First-principles data

At the r2SCAN+rVV10 level, Cl$_{8}$H$_{2}$RbTc (space group P$\bar{1}$, #2) shows a formation enthalpy of -1.05 eV per atom.
At the r2SCAN+rVV10 level, C$_{2}$H$_{9}$N$_{4}$O$_{4}$PS (space group P$\bar{1}$, #2) shows a formation enthalpy of -0.79 eV per atom.
At the DFT-r2SCAN level, InSTi$_{2}$ (space group R3m, #160) shows a formation enthalpy of -0.88 eV per atom.
At the DFT-r2SCAN level, Hf$_{2}$Ni$_{2}$Zn (space group P4/mbm, #127) shows a formation enthalpy of -0.44 eV per atom.